r2SCAN run on AgCu2PS4 (Pmn21) finished: max. longitudinal piezo coefficient e = 0.29 C m⁻², effective d_33 along the optimum direction = 3.3 pC/N, maximum piezoelectric strain constant in shear = 5.6 pC/N, magnitude of the piezoelectric charge constant under hydrostatic pressure = 0.3 pC/N, maximum longitudinal piezoelectric voltage coefficient g_33* = 38.7 mV m/N, largest electromechanical coupling k_t² = 0.7 %
r2SCAN run on orthorhombic AgScSe2 (P212121, #19) finished: max. longitudinal piezo coefficient e = 0.14 C m⁻², effective d_33 along the optimum direction = 2.8 pC/N, maximum piezoelectric strain constant in shear = 8.0 pC/N, magnitude of the piezoelectric charge constant under hydrostatic pressure = 0.0 pC/N, maximum longitudinal piezoelectric voltage coefficient g_33* = 14.6 mV m/N, largest electromechanical coupling k_t² = 0.1 %
r2SCAN run on La2WO6 (P212121) finished: max. longitudinal piezo coefficient e = 0.16 C m⁻², effective d_33 along the optimum direction = 1.9 pC/N, maximum piezoelectric strain constant in shear = 13.8 pC/N, magnitude of the piezoelectric charge constant under hydrostatic pressure = 0.0 pC/N, maximum longitudinal piezoelectric voltage coefficient g_33* = 9.6 mV m/N, largest electromechanical coupling k_t² = 0.1 %
r2SCAN run on BaH2TeO2F4 (Pmn21) finished: max. longitudinal piezo coefficient e = 0.30 C m⁻², effective d_33 along the optimum direction = 11.4 pC/N, maximum piezoelectric strain constant in shear = 24.8 pC/N, magnitude of the piezoelectric charge constant under hydrostatic pressure = 2.5 pC/N, maximum longitudinal piezoelectric voltage coefficient g_33* = 104 mV m/N, largest electromechanical coupling k_t² = 1.5 %
r²SCAN+rVV10 and r²SCAN run on In2Te3 (Cc) finished: max. longitudinal piezo coefficient e = 0.23 C m⁻², effective d_33 along the optimum direction = 8.4 pC/N, maximum piezoelectric strain constant in shear = 15.8 pC/N, magnitude of the piezoelectric charge constant under hydrostatic pressure = 5.5 pC/N, maximum longitudinal piezoelectric voltage coefficient g_33* = 74.1 mV m/N, largest electromechanical coupling k_t² = 1.4 %
r2SCAN run on YBi3V4O16 (C222) finished: max. longitudinal piezo coefficient e = 0.04 C m⁻², effective d_33 along the optimum direction = 1.0 pC/N, maximum piezoelectric strain constant in shear = 4.6 pC/N, magnitude of the piezoelectric charge constant under hydrostatic pressure = 0.0 pC/N, maximum longitudinal piezoelectric voltage coefficient g_33* = 3.3 mV m/N, largest electromechanical coupling k_t² = 0.0 %
r2SCAN run on tetragonal Zr2Pd2GaSb (I-42d, #122) finished: max. longitudinal piezo coefficient e = 0.33 C m⁻², effective d_33 along the optimum direction = 2.4 pC/N, maximum piezoelectric strain constant in shear = 4.5 pC/N, magnitude of the piezoelectric charge constant under hydrostatic pressure = 0.0 pC/N, maximum longitudinal piezoelectric voltage coefficient g_33* = 12.0 mV m/N, largest electromechanical coupling k_t² = 0.2 %
r2SCAN run on orthorhombic Ca2MgP2 (Cmc21, #36) finished: max. longitudinal piezo coefficient e = 0.39 C m⁻², effective d_33 along the optimum direction = 8.5 pC/N, maximum piezoelectric strain constant in shear = 13.1 pC/N, magnitude of the piezoelectric charge constant under hydrostatic pressure = 2.7 pC/N, maximum longitudinal piezoelectric voltage coefficient g_33* = 63.4 mV m/N, largest electromechanical coupling k_t² = 1.6 %
r2SCAN run on rhombohedral CaMgTi2O6 (R3, #146) finished: max. longitudinal piezo coefficient e = 0.80 C m⁻², effective d_33 along the optimum direction = 4.1 pC/N, maximum piezoelectric strain constant in shear = 7.8 pC/N, magnitude of the piezoelectric charge constant under hydrostatic pressure = 3.4 pC/N, maximum longitudinal piezoelectric voltage coefficient g_33* = 31.7 mV m/N, largest electromechanical coupling k_t² = 2.5 %
r²SCAN+U and HSE06 run on monoclinic MnP4O12 (P21, #4) finished: max. longitudinal piezo coefficient e = 0.16 C m⁻², effective d_33 along the optimum direction = 3.0 pC/N, maximum piezoelectric strain constant in shear = 4.1 pC/N, magnitude of the piezoelectric charge constant under hydrostatic pressure = 2.9 pC/N, maximum longitudinal piezoelectric voltage coefficient g_33* = 60.6 mV m/N, largest electromechanical coupling k_t² = 0.7 %
r2SCAN run on BaAl2Sb2O7 (R32) finished: max. longitudinal piezo coefficient e = 0.26 C m⁻², effective d_33 along the optimum direction = 3.8 pC/N, maximum piezoelectric strain constant in shear = 7.6 pC/N, magnitude of the piezoelectric charge constant under hydrostatic pressure = 0.0 pC/N, maximum longitudinal piezoelectric voltage coefficient g_33* = 45.7 mV m/N, largest electromechanical coupling k_t² = 0.7 %
r²SCAN+rVV10 and r²SCAN run on orthorhombic Sr3SnSe4 (Pmm2, #25) finished: max. longitudinal piezo coefficient e = 0.96 C m⁻², effective d_33 along the optimum direction = 10.5 pC/N, maximum piezoelectric strain constant in shear = 23.3 pC/N, magnitude of the piezoelectric charge constant under hydrostatic pressure = 6.4 pC/N, maximum longitudinal piezoelectric voltage coefficient g_33* = 61.3 mV m/N, largest electromechanical coupling k_t² = 3.6 %
r2SCAN run on Cu2ZnSiTeS3 (Cm) finished: max. longitudinal piezo coefficient e = 0.14 C m⁻², effective d_33 along the optimum direction = 1.8 pC/N, maximum piezoelectric strain constant in shear = 2.4 pC/N, magnitude of the piezoelectric charge constant under hydrostatic pressure = 0.6 pC/N, maximum longitudinal piezoelectric voltage coefficient g_33* = 21.0 mV m/N, largest electromechanical coupling k_t² = 0.2 %
r²SCAN+U and HSE06 run on V2OF5 (P1) finished: max. longitudinal piezo coefficient e = 0.50 C m⁻², effective d_33 along the optimum direction = 3.7 pC/N, maximum piezoelectric strain constant in shear = 5.6 pC/N, magnitude of the piezoelectric charge constant under hydrostatic pressure = 7.0 pC/N, maximum longitudinal piezoelectric voltage coefficient g_33* = 54.3 mV m/N, largest electromechanical coupling k_t² = 2.5 %
r2SCAN run on hexagonal calcium monophosphide (CaP) (P-62m, #189) finished: max. longitudinal piezo coefficient e = 0.09 C m⁻², effective d_33 along the optimum direction = 1.4 pC/N, maximum piezoelectric strain constant in shear = 2.8 pC/N, magnitude of the piezoelectric charge constant under hydrostatic pressure = 0.0 pC/N, maximum longitudinal piezoelectric voltage coefficient g_33* = 15.6 mV m/N, largest electromechanical coupling k_t² = 0.1 %
r2SCAN run on cubic ScNiAs (F-43m, #216) finished: max. longitudinal piezo coefficient e = 0.45 C m⁻², effective d_33 along the optimum direction = 2.9 pC/N, maximum piezoelectric strain constant in shear = 5.0 pC/N, magnitude of the piezoelectric charge constant under hydrostatic pressure = 0.0 pC/N, maximum longitudinal piezoelectric voltage coefficient g_33* = 16.3 mV m/N, largest electromechanical coupling k_t² = 0.5 %